Calculated properties

At the rev-vdW-DF2 level, Hf(HCl)(NH)Cl2 adsorbed on Hf/N-terminated HfN(100) shows an intramolecular Hf–N bond length of the adsorbed species of 1.94 angstrom and an intramolecular N–H bond length of the adsorbed species of 1.02 angstrom.